| compound | space group | functional | remark | ΔE_mix vs. R3m Ag3TiF7 and R3m Na3TiF7 [meV atom⁻¹] |
|---|---|---|---|---|
| Ag2F7NaTi | Cm | LDA+U | doubtful: it includes the strain energy of another functional's geometry | 5.211 |